{"compound": "Cd3Te2S", "space_group": "Cc", "system": "temperature: 600, bands: hse06, carriers: electrons, doping: 19", "method": "strained cells' levels (r²SCAN, without spin-orbit coupling)", "electron deformation potential [eV]": 4.6}
{"compound": "Cu2Mg3(AsO4)4", "space_group": "#1", "method": "strained cells' levels (r²SCAN, without spin-orbit coupling)", "electron deformation potential [eV]": 1.4}
{"compound": "BeGeP2", "space_group": "I-42d", "method": "strained cells' levels (r²SCAN, without spin-orbit coupling)", "electron deformation potential [eV]": 1.9}
{"compound": "pyrochlore Y2Ge2O7", "space_group": "#227", "method": "strained cells' levels (r²SCAN, without spin-orbit coupling)", "electron deformation potential [eV]": 11.7}
{"compound": "CdBe2Se3", "space_group": "Cmc21", "system": "temperature: 900, bands: hse06, carriers: electrons, doping: 19", "method": "strained cells' levels (r²SCAN, without spin-orbit coupling)", "electron deformation potential [eV]": 5.0}
{"compound": "AgGaTe2", "space_group": "#122", "method": "strained cells' levels (r²SCAN, without spin-orbit coupling)", "electron deformation potential [eV]": 6.3}
{"compound": "Ga2SiS", "space_group": "#122", "method": "strained cells' levels (r²SCAN, without spin-orbit coupling)", "electron deformation potential [eV]": 2.9}
{"compound": "BaLu2O4", "space_group": "#62", "method": "strained cells' levels (r²SCAN, without spin-orbit coupling)", "electron deformation potential [eV]": 1.1}
{"compound": "chalcopyrite LiInSe2", "space_group": "I-42d", "method": "strained cells' levels (r²SCAN, without spin-orbit coupling)", "electron deformation potential [eV]": 2.2}
{"compound": "YCuTe2", "space_group": "#156", "system": "temperature: 600, bands: hse06, carriers: electrons, doping: 19", "method": "strained cells' levels (r²SCAN, without spin-orbit coupling)", "electron deformation potential [eV]": 1.2}
{"compound": "trirutile ZnSb2O6", "method": "strained cells' levels (r²SCAN, without spin-orbit coupling)", "electron deformation potential [eV]": 10.0}
{"compound": "half-Heusler ScNiSb", "space_group": "F-43m", "method": "strained cells' levels (r²SCAN, without spin-orbit coupling)", "electron deformation potential [eV]": 0.8}
{"compound": "AuScS2", "space_group": "#166", "method": "strained cells' levels (r²SCAN, without spin-orbit coupling)", "electron deformation potential [eV]": 2.4}
{"compound": "SbAsTe3", "space_group": "#12", "method": "strained cells' levels (r²SCAN, without spin-orbit coupling)", "electron deformation potential [eV]": 2.4}
{"compound": "ZnAlSbTe", "space_group": "R3m", "method": "strained cells' levels (r²SCAN, without spin-orbit coupling)", "electron deformation potential [eV]": 4.3}
{"compound": "Cd2ZnSe3", "space_group": "#44", "method": "strained cells' levels (r²SCAN, without spin-orbit coupling)", "electron deformation potential [eV]": 4.7}
{"compound": "MgHgCd2Se4", "space_group": "#121", "method": "strained cells' levels (r²SCAN, without spin-orbit coupling)", "electron deformation potential [eV]": 3.7}
{"compound": "KAgZrTe3", "space_group": "#11", "method": "strained cells' levels (r²SCAN, without spin-orbit coupling)", "electron deformation potential [eV]": 1.5}
{"compound": "HgBeTe2", "space_group": "#122", "system": "temperature: 600, bands: hse06, carriers: electrons, doping: 19", "method": "strained cells' levels (r²SCAN, without spin-orbit coupling)", "electron deformation potential [eV]": 3.8}
{"compound": "Rb2W2O7", "space_group": "#14", "method": "strained cells' levels (r²SCAN, without spin-orbit coupling)", "electron deformation potential [eV]": 2.6}
{"compound": "Al8SbAs7", "space_group": "#216", "method": "strained cells' levels (r²SCAN, without spin-orbit coupling)", "electron deformation potential [eV]": 2.0}
{"compound": "Zn5SeS4", "space_group": "I-4", "system": "temperature: 900, bands: hse06, carriers: electrons, doping: 19", "method": "strained cells' levels (r²SCAN, without spin-orbit coupling)", "electron deformation potential [eV]": 6.5}
{"compound": "CuBeGaSe3", "space_group": "#20", "system": "temperature: 600, bands: hse06, carriers: electrons, doping: 19", "method": "strained cells' levels (r²SCAN, without spin-orbit coupling)", "electron deformation potential [eV]": 6.6}
{"compound": "MgIn2SnAs4", "space_group": "#121", "method": "strained cells' levels (r²SCAN, without spin-orbit coupling)", "electron deformation potential [eV]": 5.3}
{"compound": "beta-As2Te3", "method": "strained cells' levels (r²SCAN, without spin-orbit coupling)", "electron deformation potential [eV]": 3.1}
{"compound": "Bi3InS6", "space_group": "#160", "method": "strained cells' levels (r²SCAN, without spin-orbit coupling)", "electron deformation potential [eV]": 4.6}
{"compound": "AgZnInSe3", "space_group": "Cm", "method": "strained cells' levels (r²SCAN, without spin-orbit coupling)", "electron deformation potential [eV]": 4.7}
{"compound": "GaOF", "space_group": "#31", "method": "strained cells' levels (r²SCAN, without spin-orbit coupling)", "electron deformation potential [eV]": 8.4}
{"compound": "In2Te2S", "space_group": "#44", "method": "strained cells' levels (r²SCAN, without spin-orbit coupling)", "electron deformation potential [eV]": 2.5}
{"compound": "Hg2BeTe3", "space_group": "Cmc21", "method": "strained cells' levels (r²SCAN, without spin-orbit coupling)", "electron deformation potential [eV]": 6.2}
{"compound": "Cu2MgSiS4", "space_group": "Pmn21", "method": "strained cells' levels (r²SCAN, without spin-orbit coupling)", "electron deformation potential [eV]": 4.9}
{"compound": "AgMg2InS4", "space_group": "#8", "method": "strained cells' levels (r²SCAN, without spin-orbit coupling)", "electron deformation potential [eV]": 2.9}